Computed values

Calculations on a Ga atom (bonded to 5 O and 1 H; to 5 O without the defect; 1.74 Å from the defect) at an O vacancy holding one H (charge +1; as H on metal; the missing O was bonded to 3 Ga; nearest metals Ga at 1.7 Å, Ga at 1.9 Å, Ga at 2.1 Å, Ga at 3.3 Å and Ga at 3.4 Å) in a-Ga2O3 with LAK on r²SCAN geometries (remark: such values missed their lab check; a learned potential made the glass) yield a ⁷¹Ga NMR quadrupolar coupling parameter C_Q of -16.2 MHz.

Calculations on a Ga atom (bonded to 4 O; 3.52 Å from the defect) at an O vacancy (charge +2; the missing O was bonded to 1 Ga and 3 Zn; nearest metals Zn at 2.1 Å, Zn at 2.1 Å, Ga at 2.1 Å, Zn at 2.3 Å and Ga at 3.1 Å) in a-InGaZnO4 with r2SCAN meta-GGA (remark: such values missed their lab check; a learned potential made the glass) yield a ⁷¹Ga NMR quadrupolar coupling parameter C_Q of 16.5 MHz and an asymmetry η_Q of the quadrupole coupling tensor of 0.72.

Calculations on a Ga atom (bonded to 4 O; 3.69 Å from the defect) at interstitial H (charge +1; as a hydroxyl; nearest metals Ga at 2.3 Å, Ga at 2.6 Å, Ga at 2.6 Å, Ga at 2.7 Å and Ga at 2.9 Å) in amorphous In-Ga oxide (In:Ga = 1:5) with r2SCAN meta-GGA (remark: such values missed their lab check; a learned potential made the glass; the sign means little, as η is near 1) yield a ⁷¹Ga NMR quadrupolar coupling parameter C_Q of -13.0 MHz and an asymmetry η_Q of the quadrupole coupling tensor of 0.92.

Calculations on a Ga atom (bonded to 4 O at 1.80 to 1.93 Å) in amorphous In-Ga-Zn oxide (In:Ga:Zn = 1:4:1) (defect-free, quenched sample 2) with HSE06 on r²SCAN geometries (remark: such values missed their lab check; a learned potential made the glass) yield a ⁷¹Ga NMR quadrupolar coupling parameter C_Q of 15.2 MHz.